rigid-ion Morse (force field) run on ZrTi3O8 (P1), -1% biaxial strain in the (001) plane (remark: doubtful) finished: E_strain = 2.193 meV per atom, mean in-plane stress σ∥ (positive = tensile) = -2.935 GPa
DFT (PBE) run on Al2 In1 N4 Sc1 (P2/m), +2% biaxial (001) strain at constant perpendicular cell length finished: E_strain = 12.79 meV per atom, mean in-plane stress σ∥ (positive = tensile) = 9.719 GPa
revPBE+D3(BJ) run on NaCl-type lanthanum arsenide, -0.5% strain applied along the [111] axis finished: E_strain = 0.179 meV per atom, axial stress under uniaxial loading (tensile positive) = -0.390 GPa
DFT (PBEsol) run on α-cristobalite SiO2 (P41212), +0.75% shear strain between [110] and [001] finished: E_strain = 0.184 meV per atom, shear stress component = 0.529 GPa
r2SCAN meta-GGA run on lanthanum silver oxysulfide (P3m1), +1.2% strain applied along the [1-100] axis finished: E_strain = 0.299 meV per atom, axial stress under uniaxial loading (tensile positive) = 0.400 GPa
PET-MAD-S 1.6 (machine-learned potential) run on Al1 As1 Ti1 (Fdd2), +3.6% equibiaxial strain in (001) finished: E_strain = 33.87 meV per atom, mean in-plane stress σ∥ (positive = tensile) = 8.873 GPa
PET-OMAD-S+D3(BJ) (machine-learned potential) run on YSeH (P-6m2), +2.4% uniaxial strain along [11-20] finished: E_strain = 4.521 meV per atom, axial stress under uniaxial loading (tensile positive) = 3.759 GPa
SevenNet-0+D3(BJ) (machine-learned potential) run on Cd1 Mg1 O4 Zn2 (P3m1), +1.5% strain applied along the [11-20] axis finished: E_strain = 0.806 meV per atom, axial stress under uniaxial loading (tensile positive) = 1.305 GPa
DFT (PBE) run on Al2 As1 Ga1 P2 (Cm), +3% equibiaxial strain in (001) finished: E_strain = 19.85 meV per atom, mean in-plane stress σ∥ (positive = tensile) = 4.695 GPa
SevenNet-l3i5 (machine-learned potential) run on Hf2 La1 Na1 O6 (I-42m), +1% strain applied along the [001] axis finished: E_strain = 1.192 meV per atom, axial stress under uniaxial loading (tensile positive) = 2.786 GPa
PET-MAD-S 1.6+D3(BJ) (machine-learned potential) run on ordered Ti0.5Zr0.5S2 (P3m1), +0.75% strain applied along the [11-20] axis finished: E_strain = 0.459 meV per atom, axial stress under uniaxial loading (tensile positive) = 0.940 GPa
PET-OMat-S (machine-learned potential) run on S1 Se1 W1, freestanding sheet, +2% in-plane uniaxial strain perpendicular to the shortest lattice vector finished: E_strain = 4.229 meV per atom, uniaxial stress (tension positive) = 2.188 N/m
DFT (PBEsol) run on C54 titanium disilicide, -1.6% equibiaxial strain in (010) (remark: doubtful: it includes the strain energy of another functional's geometry) finished: E_strain = 0.083 meV per atom
PET-OMat-S (machine-learned potential) run on Hf1 N6 Ti3 Zr2 (C2/m), -0.5% equibiaxial strain in (001) finished: E_strain = 0.838 meV per atom, mean in-plane stress σ∥ (positive = tensile) = -2.465 GPa
DFT (PBEsol) run on Ga2 Ni1 Ru1 (P4/mmm), strained +4.5% in shear between [100] and [001] (remark: doubtful: it includes the strain energy of another functional's geometry) finished: E_strain = 8.242 meV per atom
DFT (PBEsol) run on Al2 Nb1 S8 Ta1 (C2), +3% equibiaxial strain in (001) finished: E_strain = 4.888 meV per atom, mean in-plane stress σ∥ (positive = tensile) = 1.124 GPa
DFT (PBEsol) run on ordered Cs0.5K0.5Cl (R-3m), -0.5% equibiaxial strain in (0001) finished: E_strain = 0.141 meV per atom, mean in-plane stress σ∥ (positive = tensile) = -0.104 GPa
CHGNet 0.3.0+D3(BJ) (machine-learned potential) run on Ba1 Ca1 O6 Ti2 (P4/mmm), -1.5% equibiaxial strain in (001) finished: E_strain = 5.922 meV per atom, mean in-plane stress σ∥ (positive = tensile) = -5.352 GPa
MACE-MPA-0+D3(BJ) (machine-learned potential) run on In3GaP4 (P-4m2), +0.8% biaxial strain in the (001) plane finished: E_strain = 0.862 meV per atom, mean in-plane stress σ∥ (positive = tensile) = 0.692 GPa
PET-MAD-S 1.6 (machine-learned potential) run on N6 Nb4 Ta1 Zr1 (P3m1), +0.75% equibiaxial strain in (0001) finished: E_strain = 2.290 meV per atom, mean in-plane stress σ∥ (positive = tensile) = 4.470 GPa
PET-OMAD-S (machine-learned potential) run on Nb1 O7 Sc1 Y2 (Cm), +2.4% equibiaxial strain in (010) finished: E_strain = 9.053 meV per atom, mean in-plane stress σ∥ (positive = tensile) = 3.894 GPa
PET-MAD-S 1.6 (machine-learned potential) run on Bi1 Ge2 Sb3 Te8 (R3m), +1% equibiaxial strain in (0001) finished: E_strain = 0.868 meV per atom, mean in-plane stress σ∥ (positive = tensile) = 0.465 GPa
PET-OMAD-S (machine-learned potential) run on Cr2 Mo1 N4 W1 (P3m1), +0.8% equibiaxial strain in (0001) finished: E_strain = 2.273 meV per atom, mean in-plane stress σ∥ (positive = tensile) = 5.020 GPa
EAM (force field) run on Ta1 W1 (Cmmm), +2.4% equibiaxial strain in (001) finished: E_strain = 23.24 meV per atom, mean in-plane stress σ∥ (positive = tensile) = 8.831 GPa
Stillinger-Weber (force field) run on ordered Hg0.25Zn0.75S (P3m1), +1.5% equibiaxial strain in (0001) finished: E_strain = 3.792 meV per atom, mean in-plane stress σ∥ (positive = tensile) = 1.976 GPa
DFT (PBE) run on ordered Mg0.25Zn0.75O (P-43m), +3% strain applied along the [001] axis finished: E_strain = 2.157 meV per atom, axial stress under uniaxial loading (tensile positive) = 2.009 GPa
PET-OMat-S (machine-learned potential) run on Co1 Ni2 Ru1 Si8 (P2/m), +2.4% biaxial (001) strain at constant perpendicular cell length finished: E_strain = 16.39 meV per atom, mean in-plane stress σ∥ (positive = tensile) = 7.369 GPa
AM05 run on Cd4 Sc1 (I4/m), -2% strain applied along the [001] axis (remark: doubtful: it includes the strain energy of another functional's geometry) finished: E_strain = 2.759 meV per atom
DFT (PBE) run on Ge1 O8 Si1 Zr2 (I-4), +2.4% strain applied along the [110] axis finished: E_strain = 4.971 meV per atom, axial stress under uniaxial loading (tensile positive) = 6.485 GPa
DFT (PBE) run on Al2CTe (R3m), -2% uniaxial strain along [1-100] finished: E_strain = 3.910 meV per atom, axial stress under uniaxial loading (tensile positive) = -3.146 GPa
PET-OMat-S+D3(BJ) (machine-learned potential) run on HgTe (P3221), +1% biaxial strain in the (0001) plane finished: E_strain = 0.701 meV per atom, mean in-plane stress σ∥ (positive = tensile) = 0.317 GPa
PET-OMat-S (machine-learned potential) run on gallium niobate (C2/m), +1.5% biaxial (010) strain at constant perpendicular cell length finished: E_strain = 6.182 meV per atom, mean in-plane stress σ∥ (positive = tensile) = 4.856 GPa